r2SCAN on r2SCAN+rVV10 geometries predicts that a Ru atom (bonded to H and 6 C, and to 3 Ru of the surface) of intact adsorbed RuCp2 on clean (0001) surface of ruthenium (coverage = 0.99/nm2) (remark: partly dissociated, with a bond stretched by over 18%) has a ground-state Bader charge of Ru of 0.33 e, a Ru Bader charge (core-hole state, incl. hole charge) of 0.04 e and a number of electrons gained by the adsorbate on core-hole formation from Bader analysis, which overestimates the charge transfer of 1.11.